{"compound": "SiH adsorbed on Si-terminated TaSi2(10-12)", "method": "r2SCAN+rVV10//rev-vdW-DF2", "remark": "the same calculation in rev-vdW-DF2 missed its lab check", "formation energy relative to SiH4(g) and H2(g) [eV]": -0.73}
{"compound": "CH2CHCH2* on Ru(0001)", "method": "RPBE//rev-vdW-DF2", "remark": "the same calculation in rev-vdW-DF2 missed its lab check", "formation energy relative to CH4(g) and H2(g) [eV]": 3.05}
{"compound": "an O vacancy near the interface of Al2O3 on Al0.25Ga0.75N(0001)", "system": "1.1 Å into the amorphous Al2O3 from interface 1, the Ga face, (0001), of Al0.25Ga0.75N against Al2O3, at a site bonded to 2 Al + 1 Ga, Fermi level at the VBM of Al0.25Ga0.75N, against O2 molecules", "method": "HISS", "remark": "one site in one model; a lower structure may be missing; not checked against measurements", "defect formation energy in charge state +2 [eV]": -0.45}
{"compound": "O-site F dopant in a-InGaZnO4 (3 K/ps quench)", "system": "O site, original bond lengths Zn–O 1.96 Å, Ga–O 2.02 Å, In–O 2.19 and 2.26 Å, EF at the CBM, referenced to ½F2 and ½O2", "method": "HSE06", "remark": "a learned potential made the glass; not checked against measurements; one site in one model", "formation energy in charge state +1 [eV]": -0.64}
{"compound": "CH3C(CH2)N* on Co(0001)", "method": "optB88-vdW//rev-vdW-DF2", "remark": "the same calculation in rev-vdW-DF2 missed its lab check", "formation energy (gas-phase references: CH4, NH3, H2) [eV]": 2.23}
{"compound": "OH on the Si-terminated (111) surface of NiSi2", "method": "RPBE//rev-vdW-DF2", "remark": "the same calculation in rev-vdW-DF2 missed its lab check", "formation energy relative to H2O(g) and H2(g) [eV]": -0.86}
{"compound": "Ti(N(CH3)2)2(HCl)N adsorbed on N/Ti-terminated TiN(100)", "method": "r2SCAN+rVV10//rev-vdW-DF2", "remark": "the same calculation in rev-vdW-DF2 missed its lab check; some starts fell apart, so it may be short-lived", "formation energy referenced to solid Ti and gas-phase CH4, NH3, HCl and H2 [eV]": 3.07}
{"compound": "near-interface hydrogen interstitial in HfO2/SiO2/strained Si0.75Ge0.25(001) (lattice-matched in plane to Si)", "system": "0.4 Å into the Si0.75Ge0.25 from interface 4, the lower (001) face of Si0.75Ge0.25 against SiO2, bonded to 2 Si at charge +1, bonded to 1 Si at charge -1, Fermi level at the VBM of Si0.75Ge0.25, against H2 molecules", "method": "HISS", "remark": "one site in one model; its depth differs with its charge; not checked against measurements", "defect formation energy in charge state -1 [eV]": 0.67}
{"compound": "a-InGaZnO (In:Ga:Zn = 3:1:1) with one O atom replaced by F", "system": "O site originally coordinated by Zn (1.91 Å) and two In (2.02, 2.03 Å), EF at the CBM, referenced to ½F2 and ½O2", "method": "DD-PBE0", "remark": "a learned potential made the glass; not checked against measurements; one site in one model; the ion has left its site, so it's more like an interstitial near a neutral vacancy; includes a lasting rearrangement of the glass", "formation energy in charge state -1 [eV]": 0.90}
{"compound": "iridium adatom on Ir(111) with preadsorbed oxygen at an areal density of 9.7 O atoms/nm²", "system": "cell cross-section 1.03 nm^2", "method": "optB88-vdW//rev-vdW-DF2", "remark": "the same calculation in rev-vdW-DF2 missed its lab check on clean surfaces; the layer rearranges into a higher form than its reference, and a lower one may exist; the search may have missed a lower arrangement of the layer", "formation energy relative to the Ir bulk phase [eV]": 0.95, "ΔΔE_ads vs. clean surface (positive = weaker binding) [eV]": -0.78}
{"compound": "cyclo[C(CH3)CH2CH2CH2CH2CH2] adsorbed on Mo(110)", "method": "r2SCAN+rVV10//rev-vdW-DF2", "remark": "the same calculation in rev-vdW-DF2 missed its lab check", "formation energy relative to CH4(g) and H2(g) [eV]": 4.73}
{"compound": "a Ge vacancy near the interface of pseudomorphic Si0.75Ge0.25 on Si(001)", "system": "3.4 Å into the Si0.75Ge0.25 from interface 1, at a site bonded to 2 Ge + 2 Si, Fermi level at the VBM of Si0.75Ge0.25, against Ge", "method": "HISS", "remark": "one site in one model; includes a wider rearrangement of the stack; not checked against measurements", "defect formation energy in charge state 0 [eV]": 4.06, "defect formation energy in charge state -1 [eV]": 4.72, "defect formation energy in charge state -2 [eV]": 5.67}
{"compound": "PF2O adsorbed on Rh(111)", "method": "rev-vdW-DF2", "remark": "this method missed its lab check", "formation energy referenced to gas-phase H2O, PH3, HF and H2 [eV]": -2.93}
{"compound": "Ta(HF)NF2 adsorbed on the N-terminated (10-11) surface of ε-TaN", "method": "rev-vdW-DF2", "remark": "this method missed its lab check; some starts fell apart, so it may be short-lived", "formation energy w.r.t. Ta(s) + HF(g) + NH3(g) + H2(g) [eV]": -5.74}
{"compound": "interstitial O near the interface of Al2O3 on GaN(0001)", "system": "3.1 Å into the amorphous Al2O3 from interface 1, the Ga face, (0001), of GaN against Al2O3, bonded to 2 Al + 1 O at charge 0, bonded to 3 Al at charge -2, Fermi level at the VBM of GaN, against O2 molecules", "method": "HISS", "remark": "one site in one model; not checked against measurements", "defect formation energy in charge state 0 [eV]": 0.83, "defect formation energy in charge state -1 [eV]": 2.62, "defect formation energy in charge state -2 [eV]": 3.64}
{"compound": "adsorbed SiIN(C(CH3)(NCH(CH3)2))(CH(CH3)2) species on CoSi2(111) terminated at its Si layer", "method": "rev-vdW-DF2", "remark": "this method missed its lab check", "formation energy with gas-phase CH4, NH3, SiH4, HI and H2 molecules as reference [eV]": 3.66}